{"formula": "Br2 H1 Lu1 O1", "sg": "P-1, #2", "case": "start: r²SCAN", "xc": "G0W0 from r²SCAN", "lowest direct r2SCAN+G0W0 bandgap [eV]": 7.23, "smallest vertical gap minus band gap by single-shot GW on r2SCAN orbitals [eV]": 0.00}
{"formula": "pyrophyllite-1Tc (AlSi2O5(OH))", "case": "start: r²SCAN", "xc": "G0W0 from r²SCAN", "lowest direct r2SCAN+G0W0 bandgap [eV]": 9.58, "smallest vertical gap minus band gap by single-shot GW on r2SCAN orbitals [eV]": 0.16}